Computed values

Within G0W0@r2SCAN, Pd1 Pt3 S4 Si4 (R3) (start: r²SCAN, carriers: electrons) is found to have a G₀W₀ conduction-band effective mass in the light-mass direction of 1.19 m_0, an electron effective mass m* from one-shot GW along the axis of largest mass of 1.80 m_0, an assured electron DOS mass mde from one-shot GW of 4.13 m_0, a G0W0 Fermi surface complexity factor for electrons of 4.4 and an assured electron complexity factor (G0W0) of 4.4.
Within DFT (r2SCAN), LiBeF3 (C2/c) (remark: without LO-TO splitting) is found to have an ω_max(Γ) of 909 cm-1.
Ag1 Ba9 Cd4 Sb9 (Pmc2₁) was studied in r2SCAN+rVV10, where its calculated density equals 5.83 g/cc, its signed distance to the hull of all other phases (positive above) equals 12 meV per atom and its energy of cohesion equals 3.38 eV/atom.
Mo1 Te2 Zr6 (P6̄2m) was studied in r2SCAN+rVV10, where its calculated density equals 7.59 g/cc, its signed distance to the hull of all other phases (positive above) equals 42 meV per atom, its energy of cohesion equals 5.68 eV/atom and its total density of states (TDOS) at EF equals 0.85 per eV per atom.
tetragonal WO₃ (P4/nmm) (element: O, site: O1) was studied in BSE on r2SCAN, where its BSE core-exciton binding energy of the first O K-edge peak equals -0.1 eV and its O K-edge XLD equals 4.08 Mb.
AgInTeSe (I212121) was studied in r2SCAN+D4, where its shear modulus equals 13 GPa and its Young's modulus E equals 37 GPa.
Al3 La5 Ni2 (Cmcm) was studied in DFT (r2SCAN), where its calculated density equals 5.80 g/cc, its signed distance to the hull of all other phases (positive above) equals 3 meV per atom, its energy of cohesion equals 4.39 eV/atom and its total density of states (TDOS) at EF equals 0.84 per eV per atom.
Within DFT (r2SCAN), NiCu7 (Fm-3m) is found to have an atomic volume of 11.3 Å³ per atom.